Simulation summary

At the RPBE ΔSCF on r²SCAN+rVV10 geometries level, a surface Ru atom (bonded to 9 Ru, and to Cl of the adsorbate; 1.2 Å below the adsorbate-free surface's top heavy atom; one of 2 alike) beside the adsorbed product of the step TiCl4 → TiCl3* + Cl* on (2×2)-O/Ru(0001) (0.25 ML, hcp hollow) (coverage = 0.99/nm2) (remark: its lab check passed, but had no case like this; the product may have lower forms) shows a Ru 3d5/2 core-level binding energy relative to EF (calibrated against one experimental peak) of 279.65 eV and a Ru 3d5/2 binding energy shift relative to the substrate peak of -0.35 eV.
At the RPBE ΔSCF on r²SCAN+rVV10 geometries level, a surface Ru atom (bonded to 6 Al and 4 Ru, and to Cl of the adsorbate; 0.2 Å above the adsorbate-free surface's top heavy atom; one of 4 alike) beside intact adsorbed NbCl5 on bare RuAl (110) substrate (coverage = 1.00/nm2) (remark: its lab check passed, but had no case like this; its calibration, in a metal, may not carry over; at best metastable, as a reacted form is lower) shows a Ru 3d5/2 core-level binding energy relative to EF (calibrated against one experimental peak) of 278.97 eV.